Calculated properties

crystal & method & remark & result \\
\hline
amorphous Al55Hf45 oxynitride with 42% N & r2SCAN meta-GGA & a learned potential made the glass & static relative permittivity 16.6 \\
amorphous Si56B44 oxide & r2SCAN+rVV10 & a learned potential made the glass & material density 2.056 g/cm3; tensile modulus 41.9 GPa; average cation coordination 3.56; mean nearest-neighbour bond distance 1.524 angstrom; formation energy per atom -2.79 eV/atom \\